Q: What does HSE06 on r²SCAN geometries give for an O atom (bonded to 2 In, 1 Ga and 1 Zn; 3.39 Å from the defect) at an O vacancy holding one H (charge -1; as H on metal; the missing O was bonded to 2 In and 2 Zn; nearest metals Zn at 1.7 Å, Zn at 1.9 Å, In at 2.7 Å, In at 2.7 Å and Ga at 3.2 Å) in a-InGaZnO4 model prepared by cooling at 270 K/ps (remark: such values missed their lab check; a learned potential made the glass; metals trap two of the electrons, and in HSE06 such forms are almost never as stable as charge +1; includes a lasting rearrangement of the glass)?
A: The quadrupole coupling C_Q of ¹⁷O is -2.20 MHz.